Calculated properties

r2SCAN run on rock-salt HfB in Fm-3m finished: mass per unit volume = 11.19 g cm⁻³, E_coh = 6.75 eV per atom, density of states at the Fermi energy = 0.509 per eV per atom; vs measured: density 12.8 g/cm³ (cubic)
r2SCAN+rVV10 run on orthorhombic CsZnInSe3 in Cmcm finished: mass per unit volume = 5.32 g cm⁻³, signed distance to the hull of all other phases (positive above) = 50 meV per atom, E_coh = 3.20 eV per atom
r2SCAN+U+rVV10 run on columbite-type nickel metavanadate in Pbcn finished: mass per unit volume = 4.86 g cm⁻³, signed distance to the hull of all other phases (positive above) = -15 meV per atom
r2SCAN run on hexagonal Ba3CoN3 in P6_3/m finished: mass per unit volume = 5.34 g cm⁻³, signed distance to the hull of all other phases (positive above) = -12 meV per atom, E_coh = 4.22 eV per atom, density of states at the Fermi energy = 0.15 per eV per atom
LDA run on orthorhombic ZrGe2O6 in Pbcn finished: mass per unit volume = 6.34 g cm⁻³, signed distance to the hull of all other phases (positive above) = 24 meV per atom
r2SCAN run on trigonal Ba3FeTa2O9 in P-3m1 finished: mass per unit volume = 7.81 g cm⁻³, signed distance to the hull of all other phases (positive above) = -3 meV per atom, E_coh = 6.56 eV per atom
r2SCAN run on CuInSiS4 in I-4 finished: mass per unit volume = 3.64 g cm⁻³, signed distance to the hull of all other phases (positive above) = -7 meV per atom, E_coh = 3.95 eV per atom
r2SCAN run on tetragonal Cu2InAlTe4 in I-4 finished: mass per unit volume = 5.61 g cm⁻³, signed distance to the hull of all other phases (positive above) = 3 meV per atom, E_coh = 3.25 eV per atom